Calculated properties

YNi₄Pt in Cmmm; r2SCAN+SOC; orbital magnetic moment of yttrium with spins along c: -0.004 Bohr magnetons; Y orbital magnetic moment (spin quantization axis along a): -0.004 Bohr magnetons
Cu2ZnSnS4 in I-42m, N on S's site; HSE06; acceptor ionization energy (−1/0): 0.51 eV; (−1/0) charge transition level below the CBM: 0.65 eV
Cd₄OS₃ in Pmn2₁; HSE06+SOC; undoped Seebeck coefficient at 900 K in the density-of-states scattering model: -974 μV/K
C₁₄H₁₁BrO₂S in P2₁; r2SCAN+rVV10 shifted to the HSE06 gap; Abbe's number: 4.7
Ba₈SbP₄ in F4̄3m; r2SCAN+rVV10; n(Ba 5p) per atom summed over filled states: 6.0; normalized first moment of the occupied Ba 5p projected density of states about the VBM: -13.53 eV; n(Sb 5s) per atom summed over filled states: 1.8; normalized first moment of the occupied Sb 5s projected density of states about the VBM: -7.62 eV; n(Sb 5p) per atom summed over filled states: 4.9; normalized first moment of the occupied Sb 5p projected density of states about the VBM: -0.73 eV
In2TiO5 in Pnma, interstitial Ti; r2SCAN with HSE06 band edges (remark: further charges may be stable); (+3/+4) charge transition level below the CBM: 0.69 eV
NbP₄O₁₂ in C2/c, for T = 600 K; r²SCAN; lattice thermal conductivity: 1.7 W m-1 K-1; κL (isotopically pure): 1.7 W m-1 K-1; κL at 100 nm grain size: 1.5 W m-1 K-1; thermal diffusivity α (lattice only): 0.63 mm²/s; heat-capacity-weighted anharmonic phonon linewidth as a percentage of frequency: 4.4
Y4AuZn2Al in R-3m, 197Au Mössbauer spectrum; r²SCAN; QS(Au): 0.84 mm/s; electric field gradient Vzz at Au: 7.96 ×10²¹ V/m²; ηQ(Au): 0.00
HfZr3S8 in R-3m; r2SCAN+rVV10 and r2SCAN; electron polaron mass: 0.79 m₀
YbMgNi₄ in F4̄3m; r²SCAN; centre of gravity of the occupied Yb 5d states with respect to the Fermi energy: -2.86 eV; centre of gravity of the occupied Yb 4f states with respect to the Fermi energy: -0.95 eV; centre of gravity of the occupied Ni 3d states with respect to the Fermi energy: -1.83 eV
Ni₆RuPt₅ in Immm; r2SCAN+SOC; magnetocrystalline anisotropy energy per unit volume: 7.15 MJ/m³; MCA energy: 1.0 meV per magnetic atom; anisotropy field: 27 T; κ (magnetic hardness): 4.45; theoretical maximum energy product: 90 kJ/m³
CuAlSe₂(101)/ZnSnP₂(101) interface, coincidence cell 2; r2SCAN+rVV10 with HSE06 band edges (remark: this method missed its lab check); ΔEv (CuAlSe₂ relative to ZnSnP₂): -0.56 eV; ΔEc (CuAlSe₂ relative to ZnSnP₂): 0.04 eV
Sr₈Ag₂Zn in Cm; r²SCAN; electric field gradient Vzz at Ag: -6.40 ×10²¹ V/m²; ηQ(Ag): 0.50; electric field gradient Vzz at Zn: 1.63 ×10²¹ V/m²; ηQ(Zn): 0.35; magnitude of e²qQ/h at the Zn site: 4.82 MHz; highest NQR transition frequency for Zn: 1.41 MHz
V₁₄MoIr in P4/mmm; r²SCAN; modulus of rigidity (G): 54.1 GPa; Young's modulus (Y): 149 GPa; universal anisotropy index A^U: 0.83
Ca2RhAu in P4/mmm; r²SCAN; electric field gradient Vzz at Au: 9.52 ×10²¹ V/m²; ηQ(Au): 0.00; magnitude of e²qQ/h at the Au site: 126 MHz; highest NQR transition frequency for Au: 63.0 MHz
CaGe₄O₉ in C2; r²SCAN; rms vibrational amplitude of calcium along a single axis at T = 0 K: 0.052 Å; rms vibrational amplitude of germanium along a single axis at T = 0 K: 0.035 Å; rms vibrational amplitude of oxygen along a single axis at T = 0 K: 0.056 Å
InGaIrO₆ in P3̄1c; r2SCAN+SOC; magnetocrystalline anisotropy energy per unit volume: 11.7 MJ/m³; MCA energy: 7.4 meV per magnetic atom
geikielite (magnesium titanate) in R3̄, titanium-site niobium, growth conditions giving the lowest defect formation energy; r2SCAN with HSE06 band edges; formation energy with the Fermi level at midgap: -1.21 eV
YCo₄Sn₄Ge₂ in I4̄2m; r2SCAN+SOC; orbital magnetic moment of yttrium with spins along c: 0.004 Bohr magnetons; orbital magnetic moment of cobalt with spins along c: 0.019 Bohr magnetons; Y orbital magnetic moment (spin quantization axis along a): -0.002 Bohr magnetons; Co orbital magnetic moment (spin quantization axis along a): 0.020 Bohr magnetons
Ag2TiF7 in C2/c; r2SCAN shifted to the HSE06 gap; direct contribution to the absorption coefficient at 589 nm: 6.6 per μm; maximum theoretical PV efficiency for a 0.5-micrometer-thick absorber (direct absorption only): 20.2 %
Co₂NiPt in Pmma; r2SCAN+SOC; Ni orbital magnetic moment (spin quantization axis along a): 0.026 Bohr magnetons; Pt orbital magnetic moment (spin quantization axis along a): 0.106 Bohr magnetons; orbital magnetic moment of nickel with spins along c: 0.009 Bohr magnetons; orbital magnetic moment of platinum with spins along c: 0.104 Bohr magnetons
ErPt₂Si₂ in I4/mmm; r²SCAN; electric field gradient Vzz at Pt: -3.82 ×10²¹ V/m²; ηQ(Pt): 0.00; electric field gradient Vzz at Si: -0.15 ×10²¹ V/m²
TlLaSnBr₆ in P3̄1c; HSE06; calculated minimum direct band gap: 3.85 eV; calculated Eg^SOC: 3.48 eV; calculated SOC-corrected minimum direct gap: 3.52 eV
Pb(001)/CaF₂(110); r2SCAN+rVV10; interfacial distance: 3.02 Å
MgAg₄In₂ in P6₃/mmc; r²SCAN; Young's modulus (Y): 58.2 GPa; universal anisotropy index A^U: 1.4
PdS2O6F2 in P-3, at 300 K; r2SCAN+rVV10; lattice thermal conductivity along the a axis within a single 100 nm grain: 1.9 W m-1 K-1; b-axis κph within one 100 nm crystallite: 1.9 W m-1 K-1; c-axis lattice thermal conductivity of a single 100 nm grain: 0.69 W m-1 K-1
LaAlO₃ (LAO) in R3̄c, Asᵢ diffusion, rhombohedral, q = +3; r²SCAN (remark: only the highest hops were relaxed with spin polarisation); migration energy along at least the [1 2 1̄] direction: 1.13 eV
BaV(PO₄)₂ in C2/m; r2SCAN+U; rms vibrational amplitude of barium along a single axis at T = 0 K: 0.040 Å; rms vibrational amplitude of vanadium along a single axis at T = 0 K: 0.038 Å; rms vibrational amplitude of phosphorus along a single axis at T = 0 K: 0.040 Å; rms vibrational amplitude of oxygen along a single axis at T = 0 K: 0.059 Å
SrTiO3 in Imma, Al on Ti's site; r2SCAN with HSE06 band edges (remark: By its imaginary polar vibration the perfect crystal would distort at 0 K, and these numbers are for the undistorted form); number of unpaired electrons per defect of charge 0: 1; number of unpaired electrons per defect of charge -1: 0.00
Na₂Se₂ (sodium diselenide) in P6₃/mmc; HSE06+SOC; intrinsic electrical conductivity divided by the relaxation time at 600 K: 1.6e-05 ×10¹⁸ per Ω m s
Cu₂GaAlO₄ in P3̄m1; r2SCAN+SOC; intrinsic carrier concentration at 900 K: 9.9e+15 per cm³
V₄Cr₃Al in P4/mmm; r2SCAN+SOC; magnetocrystalline anisotropy energy per unit volume: 0.15 MJ/m³; MCA energy: 0.014 meV per magnetic atom